Simulation summary

* rhombohedral GaIn<sub>6</sub>N<sub>7</sub> (R3), -1.2% uniaxial strain along [1-100]: r2SCAN meta-GGA energy relative to the unstrained cell 1.215 meV/atom, uniaxial stress, positive in tension -2.018 GPa
* orthorhombic Ag<sub>2</sub>MgS<sub>4</sub>Si (Pmn2<sub>1</sub>): r2SCAN meta-GGA density 3.814 g/cm³, mean distance to the nearest neighbour 2.266 Å, lattice constant a 7.546 Å, lattice constant b 7.010 Å, lattice constant c 6.524 Å, mean distance from the Mg site to its 4 nearest neighbours 2.465 Å
* Tl2SeCl4Br2 (I4/mmm): HSE03 calculated band gap 2.7 eV
* monoclinic O<sub>7</sub>Y<sub>2</sub>Zr<sub>2</sub> (C2/m): r2SCAN meta-GGA (remark: doubtful) hole mass (harmonic mean over directions) 1.877 m_e
* cubic Ag<sub>3</sub>O<sub>4</sub>P (P-43n), +1.6% uniaxial strain along [001]: SCAN median energy of the optical transitions 8.084 eV, energy relative to the unstrained cell 0.665 meV/atom, uniaxial stress, positive in tension 1.173 GPa
* Rh2O3(II)-type Fe2O3 (Pbcn), +1% uniaxial strain along [100], other dimensions held: DFT (PBEsol) density of states within about 0.4 eV of the Fermi level 0.807 states/eV per atom, spin polarisation near the Fermi level -81.75 %, largest spin moment on one atom 0.861 μB; vs experiment: unstrained Fe2O3 (α, corundum, R-3c): ordered moment = 5 μB (for Fe, approximate, neutron diffraction)
* tetragonal Au<sub>5</sub>SrZn (I-4m2): MACE-MPA-0 (machine-learned potential) formation energy -0.4 eV/atom
* tetragonal Co<sub>6</sub>FeSb (P4/mmm): PET-OMat-S (machine-learned potential) formation energy 0.1 eV/atom